DFT results

[MACE-MPA-0 (machine-learned potential)] WNi3GeSi3 (Pm) (remark: doubtful: it relaxed to a cell whose proportions differ from the given one's by over 8%): GH = 72.51 GPa, E_VRH = 189.9 GPa, VRH Poisson's ratio = 0.309, aggregate compressional wave velocity VP = 5.705 km/s, aggregate shear-wave velocity VS = 2.997 km/s, Debye temperature ΘD from the average sound velocity = 421.3 K
[PET-MAD-S 1.6 (machine-learned potential)] InAl2P2Sb (P3m1) (remark: without LO-TO splitting): top zone-centre optical mode = 426 cm^-1
[PET-MAD-S 1.6+D3(BJ) (machine-learned potential)] karrooite (MgTi2O5) (Cmcm, orthorhombic), +1.5% equibiaxial strain in (001), other strain components zero: strain-induced change in total energy = 6.694 meV per atom, average of the two in-plane principal stresses (tension taken as positive) = 6.103 GPa
[DFT (PBE)] rock salt YN: unit-cell edge length a = 4.904 Å, density ρ = 5.795 g/cm³, average nearest-neighbor distance ⟨dNN⟩ = 2.452 Å, minimum Y–neighbor distance d_min = 2.452 Å [experiment: a = 4.877 Å (NaCl type, 296 K), density = 5.9 g/cm³]
[DFT (PBE)] TeMoO6, 2D sheet, under an in-plane biaxial strain of +1.5%: average DOS within approximately ±0.2 eV of the Fermi level = 0.250 states/eV per atom, strain-induced change in total energy = 3.335 meV per atom, mean in-plane 2D stress (positive = tensile) = 1.769 N/m
[MS2] MgAl (Fd-3m): average volume per atom = 19.1 Å^3/atom
[PBE+U] lithium iron fluoride (Li4FeF7) (F-43m, cubic): magnetic moment per atom = 0.00 μB per atom
[optB88-vdW] TiMoSe3Te, 2D sheet (remark: doubtful): electron work function = 5.83 eV
[MACE-MPA-0 (machine-learned potential)] TiCu (P-6m2), -2.4% biaxial strain in the (0001) plane, other dimensions held: strain-induced change in total energy = 16.30 meV per atom, average of the two in-plane principal stresses (tension taken as positive) = -8.086 GPa
[PBE+D3(BJ)] hafnium telluride (HfTe2) (P-3m1, trigonal), at 6 gigapascals: average DOS within approximately ±0.2 eV of the Fermi level = 0.328 states/eV per atom, average Fermi velocity = 6.431 10⁵ m/s, polarization-averaged intraband plasma energy = 4.009 eV, ωp (basal plane) = 4.552 eV, intraband plasma frequency ωp (E ∥ c) = 2.604 eV, orientation-averaged ρλ product = 21.63 10⁻¹⁶ Ω m²
[DFT (PBE)] La2FeAlO6 (C2/m): maximum site-projected spin moment = 3.953 μ_B
[DFT (PBEsol)] HfSiC2 (R3m, rhombohedral), +3% equibiaxial strain in (0001), other strain components zero (remark: doubtful): mh* (harmonic average over directions) = 2.449 m_e, strain-induced change in total energy = 26.98 meV per atom